DFT results

Within MACE-MPA-0 (machine-learned potential), Sr4HfTiNb2O12 [I4/mmm] (remark: doubtful: the cell and its end members may not have kept one structure) is found to have an enthalpy of mixing ΔH_mix from the P4/mmm end members Sr2TiNbO6 and Sr2HfNbO6 of -0.996 meV atom⁻¹.